First-principles data

We ran DFT-HSE06 on Fe_{i}–Ge_{Si} in diamond cubic Si (charge +1, spin 3/2, about Cs symmetry, nucleus: Fe with 9 Si at 2.41 to 2.79 Å and 1 Ge at 2.83 Å, part of the defect and with the most spin) (remark: transition-metal guests' couplings missed their lab check; the orbital term is left out, and may be large) and found that its ⁵⁷Fe isotropic HFC constant is -14.5 MHz and its axial component T of the ⁵⁷Fe hyperfine tensor (A∥ = a_iso + 2T) is 2.25 MHz.
When a Fe_{Ti} center in rutile TiO2 (space group P42/mnm) (charge 0, spin 2, about D2h symmetry, nucleus: Fe with 6 O at 1.87 to 2.06 Å, part of the defect and with the most spin) is calculated with PBEsol on HSE06 geometries (remark: transition-metal guests' couplings missed their lab check; the orbital term is left out, and may be large), the ⁵⁷Fe isotropic HFC constant is -11.9 MHz and the axial component T of the ⁵⁷Fe hyperfine tensor (A∥ = a_iso + 2T) is 3.37 MHz.
We ran DFT-HSE06 on Fe on Si's site in 4H-SiC (space group P63mc) (4H polytype, charge 0, spin 2, on the hexagonal site of Si, about Cs symmetry, nucleus: Fe with 4 C at 1.98 Å, part of the defect and with the most spin) (remark: transition-metal guests' couplings missed their lab check; the orbital term is left out, and may be large) and found that its ⁵⁷Fe isotropic HFC constant is -9.86 MHz and its axial component T of the ⁵⁷Fe hyperfine tensor (A∥ = a_iso + 2T) is -2.02 MHz.
We ran DD-PBE0 on HSE06 geometries on a Fe_{Hf} center in monoclinic HfO2 (charge 0, spin 2, about C1 symmetry, nucleus: Fe with 6 O at 1.82 to 2.26 Å, part of the defect and with the most spin) (remark: transition-metal guests' couplings missed their lab check; the ground state is unsure; the orbital term is left out, and may be large) and found that its ⁵⁷Fe isotropic HFC constant is -16.4 MHz and its axial component T of the ⁵⁷Fe hyperfine tensor (A∥ = a_iso + 2T) is 2.85 MHz.
When a Fe_{Zr} center in monoclinic ZrO2 (space group P21/c) (charge +2, spin 3, about C1 symmetry, nucleus: Fe with 6 O at 1.80 to 2.21 Å, part of the defect and with the most spin) is calculated with DD-PBE0 on HSE06 geometries (remark: transition-metal guests' couplings missed their lab check; the orbital term is left out, and may be large), the ⁵⁷Fe isotropic HFC constant is -8.50 MHz and the axial component T of the ⁵⁷Fe hyperfine tensor (A∥ = a_iso + 2T) is 2.33 MHz.